DFT results

formula & space group & system & method & remark & substitution energy [eV] \\
\hline
Sr$_{2}$NbN$_{3}$ & C2/c, no. 15 & point defect Si$_\text{N}$ (site 3 of 4), 1 of 12 replaced & HSE06 hybrid DFT & - & 3.46 \\
SiO$_{2}$ & P$\bar{1}$, no. 2 & point defect Be$_\text{Si}$ (site 1 of 2), 1 of 12 replaced & PET-OMat-S (machine-learned potential) & - & 5.74 \\
LaV$_{2}$Si$_{2}$C & P4/mmm, no. 123 & point defect Pb$_\text{Si}$, 1 of 8 replaced & DFT (PBEsol) & - & 1.96 \\
Y$_{6}$P$_{3}$TeSe$_{2}$ & P$\bar{1}$, no. 2 & point defect S$_\text{Se}$, 1 of 6 replaced & r2SCAN+SOC & doubtful: it includes the strain energy of another functional's geometry & -0.26 \\
CsRb$_{2}$YI$_{6}$ & R3, no. 146 & point defect Te$_\text{I}$ (site 1 of 2), 1 of 18 replaced & DFT (PBEsol) & - & 2.44 \\
CoHfF$_{6}$ & Fm$\bar{3}$m, no. 225 & point defect Cr$_\text{Co}$, 1 of 4 replaced & r2SCAN+rVV10 & doubtful: the run may have ended in a false, metastable or unconverged electronic or spin state & -2.27 \\
YAuOSe & Cmme, no. 67 & point defect H$_\text{O}$, 1 of 8 replaced & r2SCAN meta-GGA & - & 5.20 \\
ZrTa$_{2}$AlC$_{2}$ & P6$_{3}$/mmc, no. 194 & point defect Hf$_\text{Zr}$, 1 of 8 replaced & MS0 & doubtful: it includes the strain energy of another functional's geometry & -0.09 \\
Y$_{3}$Zn$_{4}$Al$_{7}$ & C2/m, no. 12 & point defect Ga$_\text{Zn}$ (9-fold site), 1 of 12 replaced & r2SCAN+SOC & doubtful: it includes the strain energy of another functional's geometry & -0.14 \\
Mg5Pd2Cu & Pbam & Al substituting for Mg (13-fold site), 1 in 20 & HSE06 hybrid DFT & - & -0.38 \\
Nb$_{3}$CN$_{2}$ & P2$_{1}$, no. 4 & point defect As$_\text{N}$ (site 1 of 2), 1 of 8 replaced & DFT-LDA & doubtful: it includes the strain energy of another functional's geometry & 5.05 \\
Cu$_{3}$PS$_{4}$ & Pmn2$_{1}$, no. 31 & point defect Mn$_\text{Cu}$ (site 1 of 2), 1 of 12 replaced & PET-OMat-S (machine-learned potential) & - & 0.13 \\
MgCu2SiS4 & Pmn21 & Mo substituting for Mg, 1 in 4 & GAM & - & 4.24 \\
La$_{3}$Pt$_{2}$CuIn$_{3}$ & P31m, no. 157 & point defect Gd$_\text{La}$, 1 of 9 replaced & HSE06 hybrid DFT & - & 0.14 \\
AuTlS$_{2}$ & P4/mbm, no. 127 & point defect Sn$_\text{Tl}$, 1 of 8 replaced & PET-OMat-S (machine-learned potential) & - & 0.51 \\
Na$_{10}$SrSn$_{12}$ & I$\bar{4}$3m, no. 217 & point defect In$_\text{Sn}$, 1 of 24 replaced & PET-MAD-S 1.6 (machine-learned potential) & - & 0.31 \\